Simulation summary

Task: estimate the r²SCAN result for the Y-Ni-Ru-Bi compound Y8Ni8RuBi7 (space group No. 216).
Answer: shear modulus μ 37 GPa and Young's modulus (Y) 97 GPa

Q: What does r²SCAN give for CaClO2Sc (space group No. 12)?
A: The shear modulus μ is 25 GPa and the Young's modulus (Y) is 66 GPa.

Q: What does r2SCAN+rVV10 give for COS (space group No. 160)?
A: The shear modulus μ is 5 GPa and the Young's modulus (Y) is 12 GPa.

Q: What does r²SCAN give for LaPd2Ga (space group Pnma)?
A: The shear modulus μ is 30 GPa and the Young's modulus (Y) is 83 GPa.

Q: What does r2SCAN+D4 give for the silver bismuth fluoride AgBi2F12 (space group No. 2)?
A: The shear modulus μ is 9 GPa and the Young's modulus (Y) is 24 GPa.

Task: estimate the r2SCAN+rVV10 result for In2SSe2 (space group No. 109).
Answer: shear modulus μ 8 GPa and Young's modulus (Y) 20 GPa

Task: estimate the r2SCAN+rVV10 result for the potassium copper telluride K2Cu2Te5 (space group No. 63).
Answer: shear modulus μ 17 GPa and Young's modulus (Y) 42 GPa

Task: estimate the r²SCAN result for the samarium iridium germanide Sm2Ir2Ge (space group No. 71).
Answer: shear modulus μ 34 GPa and Young's modulus (Y) 94 GPa